Calculated properties

Q: What does HSE06 give for tetragonal AgInSn2 in P4/mmm, No. 123 (shear strain of +2.25% between the [100] and [001] directions)?
A: The density of electronic states g(E) within roughly 0.2 eV on either side of the Fermi level is 0.326 states/eV per atom, the ⟨vF⟩ is 10.36 10⁵ m/s, the elastic strain energy is 0.696 meV per atom and the shear stress τ is 0.312 GPa.

Q: What does r2SCAN-L give for rhombohedral Lu2Se3 in R-3c, No. 167?
A: The cell volume per atom is 27 Å3/atom.

Task: estimate the r2SCAN+D3(BJ) result for trigonal GaGeSbSe in P3m1, No. 156 (remark: without LO-TO splitting).
Answer: highest-frequency Γ mode without LO–TO splitting 299 1/cm

Task: estimate the HSE06 result for AgBO2 in I-42d (remark: doubtful).
Answer: directionally averaged hole effective mass (harmonic mean) 2.038 m_e

Task: estimate the PBEsol result for trigonal BaCu2Si2Sr in P-3m1, No. 164 (with the lattice vectors of BaCaCu2Si2).
Answer: density of electronic states g(E) within roughly 0.2 eV on either side of the Fermi level 0.701 states/eV per atom, free-carrier plasma energy averaged over all directions 4.729 eV, bare in-plane plasma frequency ωp,ab 5.597 eV, c-axis Drude plasma frequency 2.107 eV, bulk resistivity × MFP, directional mean 11.92 10⁻¹⁶ Ω m² and (ρλ)_ab 8.848 10⁻¹⁶ Ω m²

Q: What does r2SCAN give for triclinic BiBr3Cl3Li2Rb in P1, No. 1 ((100) biaxial strain, ε∥ = +1%, ε⊥ = 0)?
A: The mean NN distance is 2.700 Å, the shortest Rb nearest-neighbour distance is 3.297 Å and the maximum distance from Rb to its first-shell neighbors is 3.617 Å.

Task: estimate the r2SCAN result for trigonal Si3Sn in P3m1, No. 156 (under uniaxial strain of -3% in the [0001] direction).
Answer: elastic strain energy 12.24 meV per atom and stress along the uniaxial loading direction (positive for tension) -5.609 GPa

Q: What does SevenNet-0 (machine-learned potential) give for rhombohedral F6IRb in R-3, No. 148?
A: The cell volume per atom is 19 Å3/atom.